Simulation summary

compound	space group	case	theory	remark	result
H adatom on the Ir(111) surface with an initial F areal density of 3.9 nm⁻²	-	simulation cell of 1.03 nm² in the surface plane	rev-vdW-DF2	this method missed its lab check on clean surfaces	formation energy (against H2(g)) -0.49 eV; change in adsorption energy from the clean surface (positive if weaker) 0.01 eV
monoclinic hafnium dioxide	P2$_{1}$/c	Co$_{\mathrm{Hf}}$ defect, spin-polarized, total moment 5 μB at charge state 0 and 4 μB at charge state -1	HISS	the same atoms are lower as another defect; such values missed their lab check	relaxation energy (charge 0, from the geometry of charge -1) 1.39 eV; Huang Rhys factor (charge 0, from the geometry of charge -1) 43; effective phonon energy (charge 0, along the 0/-1 configuration coordinate) 28 meV; relaxation energy (charge -1, from the geometry of charge 0) 1.47 eV; Huang Rhys factor (charge -1, from the geometry of charge 0) 44; effective phonon energy (charge -1, along the 0/-1 configuration coordinate) 29 meV
amorphous InGaZnO4 of low density (5.24 g/cm³)	-	O atom (of a hydroxyl; neighbours Zn at 1.96 Å (which has 4 O), In at 2.13 Å (5 O); H at 0.966 Å; 0.97 Å from the defect) at interstitial H (charge +1; as a hydroxyl; nearest metals Zn at 2.5 Å, In at 2.7 Å, Ga at 3.2 Å, Ga at 3.4 Å and Zn at 3.5 Å)	r2SCAN ΔSCF	a learned potential made the glass; without the cell's charged background, about 0.2 eV higher per unit of positive charge	core-level O 1s binding-energy shift (relative to its element's mean in the defect-free film) 1.56 eV
clean W(110)	-	N atom (in C4H12N2Sn; bonded to 2 C and Sn, and to W of the surface) of reacted Sn(NMe2)4 (split into C4H12N2Sn (on W) and 2 × C2H6N (on W)), θ = 0.88 nm⁻²	PBEsol ΔSCF on r2SCAN+rVV10 geometries	not checked against measurements; other products may be lower	core-level N 1s binding-energy shift (relative to N bonded to 2 C and Sn in gaseous Sn(NMe2)4, after adding the adsorbate-free surface's work function) 0.05 eV